Calculated properties

| crystal | symmetry | functional | average distance from Ru to its 8 nearest neighbors [Å] | average distance from Ni to its 8 nearest neighbors [Å] |
|---|---|---|---|---|
| RuNi$_{3}$Nb$_{8}$ | C2/m, monoclinic | r²SCAN | 2.698 | 2.703 |